[DFT-r2SCAN] AuTi2HfN [P4/mmm]: average volume per atom = 15.0 Å³/atom
[DFT-r2SCAN] SnNi2LaAs [P4/nmm]: number of 5s electrons per tin atom in filled states = 1.4, centroid of the occupied Sn 5s PDOS (EF = 0) = -7.72 eV, number of 5p electrons per tin atom in filled states = 3.0, centroid of the occupied Sn 5p PDOS (EF = 0) = -2.69 eV, number of 4s electrons per arsenic atom in filled states = 1.6, centroid of the occupied As 4s PDOS (EF = 0) = -11.41 eV
[DFT-r2SCAN] GaMoTa [I4mm]: Mo quadrupolar coupling magnitude = 4.84 MHz, highest zero-field quadrupole resonance frequency of the Mo nuclei = 1.45 MHz, principal component of the electric field gradient at the gallium site = -3.28 ×10²¹ V/m², η of the EFG at Ga = 0.00, Ga quadrupolar coupling magnitude = 13.6 MHz, highest zero-field quadrupole resonance frequency of the Ga nuclei = 6.79 MHz
[r2SCAN+U shifted to the HSE06 gap] U3Na9Si4O20F2 [P2/m]: theoretical offset of the absorption onset above the band gap = 2.45 eV, E_onset (direct absorption, α = 10/μm) = 4.85 eV, absorption coefficient at 589 nm from direct transitions = 0.00 per μm, maximum theoretical PV efficiency for a 0.5-micrometer-thick absorber (direct absorption only) = 0.7 %
[r2SCAN+rVV10] C24H31BN9Tl [R3m] (remark: elastically unstable): 11 component of the elastic stiffness tensor in Voigt notation = 23.1 GPa, 12 component of the elastic stiffness tensor in Voigt notation = 15.8 GPa, 13 component of the elastic stiffness tensor in Voigt notation = 2.7 GPa, 33 component of the elastic stiffness tensor in Voigt notation = 25.0 GPa, 44 component of the elastic stiffness tensor in Voigt notation = 0.4 GPa, 14 component of the elastic stiffness tensor in Voigt notation = -3.2 GPa
[r2SCAN+rVV10] C32H28Cl4CuN6O2 [P-1]: number of 2p electrons per carbon atom in filled states = 2.8, occupied C 2p band center relative to the valence band maximum = -5.17 eV, number of 2p electrons per oxygen atom in filled states = 4.3, occupied O 2p band center relative to the valence band maximum = -5.07 eV, number of 3p electrons per chlorine atom in filled states = 5.4, occupied Cl 3p band center relative to the valence band maximum = -2.45 eV
[DFT-r2SCAN] Ir2Rh9Cr [P4/mmm]: absolute local spin moment on Cr including SOC = 2.69 Bohr magnetons, total spin magnetic moment with spin-orbit coupling = 1.35 μB per formula unit
[r2SCAN+rVV10] GdCeO2Br2 [P4mm]: effective mass of electrons = 2.40 m₀